Simulation summary

Within transition-state theory on r2SCAN+rVV10, tricarbonyl(1,3-cyclohexadiene)ruthenium adsorbed on a full inhibitor layer of butylphosphonic acid (bound by BuPO3H2 + OH* → PC4H10O3* + H2O; 3.4 per nm²) on amorphous SiO2 with 4.1 OH per nm² (1.45 nm² cell, gas at 10 Pa) (remark: not checked against measurements; one patch of a glass that a learned potential made; the slab has a lower form; with estimated vibrations) is found to have a log10 of the equilibrium fractional coverage by the intact molecule, ignoring reactions (250 °C) of -8.7.

H2O adsorbed on a full inhibitor layer of butanethiol (bound by BuSH → C4H9* + S* + ½ H2; 2.7 per nm²) on bare W(110) surface (1.48 nm² cell, gas at 10 Pa) was studied in transition-state theory on rev-vdW-DF2//r2SCAN+rVV10 (remark: r2SCAN+rVV10 missed its lab check on layers' densities and losses; includes a rearrangement of the surface), where its log10 of the equilibrium fractional coverage by the intact molecule, ignoring reactions (250 °C) equals -8.2.

(1-ethyl-1,4-cyclohexadiene)(ethylbenzene)ruthenium adsorbed on a full inhibitor layer of pyridine (bound by pyridine → C5H4N* + ½ H2; 4.5 per nm²) on bare TiN(100) (1.78 nm² cell, gas at 10 Pa) was studied in transition-state theory on r2SCAN+rVV10 (remark: not checked against measurements; its electronic state is in doubt; with estimated vibrations), where its log10 of the equilibrium fractional coverage by the intact molecule, ignoring reactions (250 °C) equals -9.7.

AsH3 adsorbed on adsorbate-free Si0.5Ge0.5(100) with p(2×2) dimer buckling (1.22 nm² cell, gas at 10 Pa) was studied in transition-state theory on HSE06-D3(BJ)//r2SCAN+rVV10 (remark: not checked against measurements; one random arrangement of the alloy), where its log10 of the equilibrium fractional coverage by the intact molecule, ignoring reactions (250 °C) equals -1.2.

Within transition-state theory on rev-vdW-DF2//r2SCAN+rVV10, tricarbonyl(2,3-dimethylbutadiene)ruthenium adsorbed on a full inhibitor layer of butanethiol (bound by BuSH → C4H9S* + ½ H2; 6.1 per nm²), less one molecule per cell, on bare Cu(111) surface (1.48 nm² cell, gas at 10 Pa) (remark: not checked against measurements; with estimated vibrations) is found to have a log10 of the equilibrium fractional coverage by the intact molecule, ignoring reactions (250 °C) of -10.4.

Within transition-state theory on r2SCAN+rVV10, Mo(CO)6 adsorbed on a full inhibitor layer of CF3COOH (bound by CF3COOH → C2OF3* + O* + ½ H2; 3.9 per nm²), less one molecule per cell, on bare Mo(110) surface (1.54 nm² cell, gas at 10 Pa) (remark: not checked against measurements; with estimated vibrations) is found to have a log10 of the equilibrium fractional coverage by the intact molecule, ignoring reactions (250 °C) of -5.3.

H2 adsorbed on a-Al2O3 (7.2 OH/nm²) after the reaction O-H* + Ru(tmm)(CO)3 → O-Ru(CO)3(tmm·H)* (1.11 nm² cell, gas at 10 Pa) was studied in transition-state theory on HSE06-D3(BJ)//r2SCAN+rVV10 (remark: not checked against measurements; one patch of a glass that a learned potential made; the precursor's own reaction is doubtful; the slab has a lower form), where its log10 of the equilibrium fractional coverage by the intact molecule, ignoring reactions (250 °C) equals -7.4.

Within transition-state theory on HSE06-D3(BJ)//r2SCAN+rVV10, Mo(CO)6 adsorbed on a full inhibitor layer of pivalic acid (bound by tBuCOOH + NH2* → C5H9O2* + NH3; 3.4 per nm²), less one molecule per cell, on amorphous Si3N4 with 4.3 NH2 and 4.3 NH per nm² (1.16 nm² cell, gas at 10 Pa) (remark: not checked against measurements; one patch of a glass that a learned potential made; the slab has a lower form; with estimated vibrations) is found to have a log10 of the equilibrium fractional coverage by the intact molecule, ignoring reactions (250 °C) of -7.0.

Within transition-state theory on optB88-vdW//r2SCAN+rVV10, MoF6 adsorbed on a-HfO2 surface covered with fluorine at 6.7 atoms/nm² (1.19 nm² cell, gas at 10 Pa) (remark: not checked against measurements; includes a rearrangement of the surface; one patch of a glass that a learned potential made; the slab has a lower form) is found to have a log10 of the equilibrium fractional coverage by the intact molecule, ignoring reactions (250 °C) of -2.4.

Tetrakis(dimethylamido)hafnium adsorbed on a full inhibitor layer of ethanethiol (bound by EtSH → C2H5S* + ½ H2; 6.3 per nm²) on bare Ru(0001) surface (1.57 nm² cell, gas at 10 Pa) was studied in transition-state theory on rev-vdW-DF2//r2SCAN+rVV10 (remark: not checked against measurements; with estimated vibrations), where its log10 of the equilibrium fractional coverage by the intact molecule, ignoring reactions (250 °C) equals -11.3.

MoCl5 adsorbed on a full inhibitor layer of 3-hexyne (bound by hexyne + H* → C6H11*; 2.7 per nm²) on OH-terminated amorphous TiO2 (4.1 OH nm⁻²) (1.46 nm² cell, gas at 10 Pa) was studied in transition-state theory on r2SCAN+rVV10 (remark: not checked against measurements; one patch of a glass that a learned potential made; with estimated vibrations), where its log10 of the equilibrium fractional coverage by the intact molecule, ignoring reactions (400 °C) equals -7.7.